Calculated properties

| crystal | space group | functional | result |
|---|---|---|---|
| double perovskite Sr2CaReO6 | - | r2SCAN | volumetric mass density 6.01 g/cm³; energy above the lowest-energy combination of other phases -19 meV atom⁻¹; E_coh 5.78 eV/atom; Fermi-level density of states 0.12 per eV per atom |
| BaV3O8 | P21/m | r2SCAN | volumetric mass density 4.30 g/cm³; energy above the lowest-energy combination of other phases -14 meV atom⁻¹; E_coh 6.04 eV/atom |
| dibarium ferrite | No. 123 | r2SCAN+U | volumetric mass density 6.00 g/cm³; energy above the lowest-energy combination of other phases 44 meV atom⁻¹ |
| Ti6In2O | No. 12 | PBEsol | volumetric mass density 6.26 g/cm³; energy above the lowest-energy combination of other phases -31 meV atom⁻¹; Fermi-level density of states 1.00 per eV per atom |
| LuB2C2 | No. 127 | r2SCAN | volumetric mass density 7.57 g/cm³; energy above the lowest-energy combination of other phases 30 meV atom⁻¹; E_coh 6.87 eV/atom; Fermi-level density of states 0.15 per eV per atom |
| BaNdGaO4 | No. 19 | r2SCAN+rVV10 | volumetric mass density 6.75 g/cm³; energy above the lowest-energy combination of other phases -26 meV atom⁻¹ |
| Tm(SeO3)Cl | No. 62 | r2SCAN+rVV10 | volumetric mass density 5.26 g/cm³; energy above the lowest-energy combination of other phases -62 meV atom⁻¹ |
| BiInO4 | No. 65 | r2SCAN | volumetric mass density 8.04 g/cm³; energy above the lowest-energy combination of other phases 31 meV atom⁻¹; Fermi-level density of states 0.01 per eV per atom |